{"formula": "O₃ on the pristine trigonal α-quartz SiO₂ (0001) surface closed by siloxane bridges", "case": "0.70 intact molecules per nm²", "xc": "rev-vdW-DF2//r2SCAN+rVV10", "remark": "not checked against measurements", "adsorption energy, defined as E(adsorbate/surface) − E(surface) − E(free adsorbate) [eV]": -0.18}
{"formula": "low-density non-crystalline InGaZnO₄ (mass density 5.53 g/cm³)", "case": "In atom (bonded to 5 O; 3.90 Å from the defect) at an O vacancy (charge +2; the missing O was bonded to 2 In, 1 Ga and 1 Zn; nearest metals Ga at 2.0 Å, Zn at 2.0 Å, In at 2.2 Å, In at 2.7 Å and In at 2.8 Å)", "xc": "r²SCAN", "remark": "not checked against measurements; a learned potential made the glass; without the cell's charged background, about 0.2 eV higher per unit of positive charge; with the core hole its sign may differ", "In 1s BE shift (initial state only) vs. mean In BE of the defect-free film [eV]": 0.08, "In 1s binding energy shift in the initial-state approximation, relative to the same atom without the defect [eV]": 0.00}